Within r²SCAN, substitutional N on the O site next to substitutional N on the O site in anatase titania (charge +2, atom: N with 1 N at 1.24 Å and 3 Ti at 1.99 to 2.73 Å, part of the defect) is found to have a Bader charge of N (ground state) of -0.49 e.
The (223) facet of Ir (iridium) (space group Fm-3m) (non-reconstructed, misoriented from the (111) plane) was studied in LDA on rescaled PBEsol geometries (remark: not checked against measurements), where its work function equals 5.70 eV. Experiment gives Ir (fcc, Fm-3m) a work function of 5.3 eV (polycrystal).
A free-standing 0.4 nm thick (100) film of Al (space group Fm-3m) (2 atomic layers, 300 K, current along [011]) was studied in RPBE on rescaled r²SCAN geometries (remark: not checked against measurements), where its ballistic conductance per width (Fermi level shifted by -0.2 eV) equals 8.15 G₀/nm, its ballistic conductance per width (Fermi level shifted by -0.1 eV) equals 8.17 G₀/nm, its ballistic conductance per width (Fermi level shifted by +0.1 eV) equals 8.75 G₀/nm and its ballistic conductance per width (Fermi level shifted by +0.2 eV) equals 9.29 G₀/nm.
A substitutional Ga atom next to a substitutional Sn atom in Si (elemental silicon) (charge 0, spin 1/2, about C3v symmetry, nucleus: Ga with 3 Si at 2.36 to 2.37 Å and 1 Sn at 2.66 Å, part of the defect, 2.66 Å from the atom with the most spin) was studied in r²SCAN on HSE06 geometries (remark: probably depends on the cell's size; the isotropic part lacks core polarization; in a test radical the isotropic part was over 25% off the all-electron value), where its isotropic ⁶⁹Ga hyperfine coupling a equals -16.3 MHz and its axial ⁶⁹Ga hyperfine coupling b (A∥ = a + 2b) equals 32.6 MHz.
the aqueous-phase F⁻ attack that cleaves the Si–N bond of the SiN_x model cluster Si(NHSiH3)2F-NHSiH3 (with 3 extra explicit water molecules and 1 M etchant, via an associative route) was studied in PBE0-D3(BJ)/SMD//B3LYP-D4 (remark: this method missed its lab check; the change with temperature is unreliable; ωB97M-V's Si-N barriers are far below those from measured etch rates), where its log10 of the Eyring rate per bond in s⁻¹ (80 °C, 1 mol/L of etchant) equals -2.3.
Within optB88-vdW//rev-vdW-DF2, the reaction MoH(Cp)* → Mo(Cp)* + H* on Mo(110) (remark: the same calculation in rev-vdW-DF2 missed its lab check) is found to have an activation barrier from the adsorbed reactant of 0.36 eV.
Within transition-state theory with Eckart tunneling on r²SCAN-D4//ωB97X-D3(BJ), the gas-phase reaction HF + cyclo[NHSiH2NHSiH2] → NH2SiH2NHSiH2F (second reactant: a molecular model of a silazane ring of two Si; surface modeled: silicon nitride) (remark: not checked against measurements; a structure keeps a stray imaginary mode) is found to have a log10 of the rate constant in cm³ molecule⁻¹ s⁻¹ (100 °C, high-pressure limit) of -15.9, a log10 of the rate constant in cm³ molecule⁻¹ s⁻¹ (200 °C, high-pressure limit) of -15.3, a log10 of the rate constant in cm³ molecule⁻¹ s⁻¹ (300 °C, high-pressure limit) of -14.9 and a log10 of the rate constant in cm³ molecule⁻¹ s⁻¹ (400 °C, high-pressure limit) of -14.6.
the gas-phase electron-impact dissociative ionization SbH2I + e⁻ → I⁺ + SbH2 + 2e⁻ was studied in B2GP-PLYP-D3(BJ)//ωB97X-D3(BJ) (remark: not checked against measurements), where its thermochemical threshold energy at 0 K equals 12.38 eV.
Within rev-vdW-DF2, Ti(CH3)Cl adsorbed on Al-terminated γ-TiAl(110) (remark: this method missed its lab check) is found to have a formation energy (against Ti(s), CH4(g), HCl(g) and H2(g)) of -1.79 eV.
Ca2Pd2Ag (space group Immm) (r2SCAN-relaxed structure, a < b < c) was studied in PBEsol + Boltzmann transport with a constant mean free path (remark: the same calculation in r2SCAN missed its lab check), where its apparent carrier density from the size of the mean Hall coefficient at 295 K equals 2.01 ×10²² cm⁻³ and its Hall mobility at 295 K per nm of mean free path equals 1.84 cm²/(V s).
Within transition-state theory on rev-vdW-DF2//r²SCAN+rVV10, the reaction Et2S2 → C2H5S* + C2H5S* (Et2S2 = diethyl disulfide) on bare W(110) (1.13 nm² cell, gas at 10 Pa) (remark: this method missed its lab check on sticking probabilities; a lower, reacted state exists; an upper limit; no saddle was found) is found to have a log10 of the reaction probability per collision (250 °C) of 0.0.
An ordered monolayer of the phosphonic acid C10H6F17O3P (R-PO(OH)2 → RPO3* + H2, R = 1H,1H,2H,2H-perfluorodecyl) on pristine (100) face of TiN was studied in rev-vdW-DF2 (remark: not checked against measurements; a small difference, which magnifies errors), where its reaction energy per added molecule (on going from 2.80 to 3.20 per nm², negative if favourable) equals -3.6 eV and its reaction energy per added molecule (on going from 3.20 to 3.74 per nm², negative if favourable) equals -2.6 eV.